Calculated properties

compound; space group; functional; mixing energy relative to Al5NAs3Sb and In5NAs3Sb in the Cm structure [meV atom⁻¹]
Al2As3In3NSb; #8; DFT (r2SCAN); -53.58